DFT results

isoferroplatinum (FePt3) | DFT (PBEsol) | maximum local spin moment 3.261 Bohr magnetons [observed: ordered moment 3.3 μB (for Fe)]
CoNaRb2F6 (Fm-3m), (110) facet, 6.1 Å film | rSCAN | maximum local spin moment 3.214 Bohr magnetons
CrOBr (Pmmn) | DFT-LDA | maximum local spin moment 3.078 Bohr magnetons
Ruddlesden–Popper NiK2F4 | AM05 | maximum local spin moment 1.511 Bohr magnetons [observed: ordered moment 2 μB (NiK2F4 type, for Ni)]
elpasolite CrKRb2F6 | PBEsol+U | maximum local spin moment 2.462 Bohr magnetons
ZrHfO4 (P21), N_O defect (site 2 of 4), 6.25% N | DFT (PBEsol) (remark: doubtful) | maximum local spin moment 0.480 Bohr magnetons
Zn6SSe5 (P3m1), Zn_i× defect, 48-atom cell | DFT-LDA | maximum local spin moment 0.012 Bohr magnetons
PtVSi (F-43m), (110) facet, 4.1 Å film | DFT (PBEsol) | maximum local spin moment 0.990 Bohr magnetons
MnLi2Na4Cl8 (I4/mmm) | DFT (PBE) | maximum local spin moment 4.374 Bohr magnetons
ZnNi3O4 (R-3m) | WC | maximum local spin moment 1.331 Bohr magnetons
Ba2CoMnO5 (P4/mmm) | WC | maximum local spin moment 3.152 Bohr magnetons
wolframite-type MoMnO4, (001) facet, 7.5 Å film | DFT (PBE) (remark: not the ground state) | maximum local spin moment 3.811 Bohr magnetons
NiFeB (Fmmm), (110) facet, 5.3 Å film | DFT (PBEsol) (remark: doubtful) | maximum local spin moment 2.625 Bohr magnetons
BeCdSeTe (P3m1), Bi_Se defect, 1 in 9 | r2SCAN meta-GGA | maximum local spin moment 0.119 Bohr magnetons
FeScCl6 (R3) | DFT (PBEsol) | maximum local spin moment 3.802 Bohr magnetons
GaS, Ga_S× defect in a sheet, 36-atom cell | DFT (PBE) | maximum local spin moment 0.127 Bohr magnetons
LaTeCl (Pnma), neutral La vacancy, 24-atom cell | revPBE+D3(BJ) | maximum local spin moment 0.376 Bohr magnetons
GeCrTe3 (R-3), two-dimensional crystal, 1 layer | DFT-LDA | maximum local spin moment 3.272 Bohr magnetons
ReMoW2SeS7, two-dimensional crystal | DFT (PBEsol) | maximum local spin moment 0.318 Bohr magnetons
Ba4ICl7 (Pm), neutral H interstitial, 24-atom cell | PBEsol+D3(BJ) (remark: doubtful: differences from other cells or methods may come from unequal k-meshes, smearings or other settings) | maximum local spin moment 0.488 Bohr magnetons
CaCN2 (C2/m), v_C× defect, under -0.5% of biaxial strain in the (0001) plane, 32-atom cell | WC | maximum local spin moment 0.810 Bohr magnetons
CdCr2Se4 (I41/amd) | r2SCAN meta-GGA | maximum local spin moment 3.167 Bohr magnetons
GaBaLiF6 (P312), H_i× defect, 27-atom cell | DFT (PBE) (remark: doubtful) | maximum local spin moment 0.377 Bohr magnetons
EuTe (Fm-3m), (001) facet, 15.9 Å film | DFT (PBE) | maximum local spin moment 7.037 Bohr magnetons